Simulation summary

We ran HSE06 on Cs3BiO3 [I-43m, #217] and found that its formation energy is -1.27 eV per atom.
When MgBeAlF7 [P2_1/c, #14] is calculated with HSE06, the formation energy is -3.58 eV per atom.
We ran PBEsol on HfGe4O10 [C2/m, #12] and found that its formation energy is -2.04 eV per atom.
When AgScSnSe2S2 [Imma, #74] is calculated with r²SCAN+rVV10, the formation energy is -0.99 eV per atom.
We ran r2SCAN on zinc molybdate (ZnMoO4) [C2/m, #12] and found that its formation energy is -1.97 eV per atom. Experiment gives ZnMoO4 (P-1) a formation enthalpy of -1139.7 kJ/mol.
When Ir6ZnAl5 [Immm, #71] is calculated with r2SCAN, the formation energy is -0.95 eV per atom.
When CaDyOs2Si2 [P4/nmm] is calculated with r2SCAN, the formation energy is -0.63 eV per atom.
When Lu4Zr3O10SCl2 [Pm, #6] is calculated with r²SCAN+rVV10, the formation energy is -3.60 eV per atom.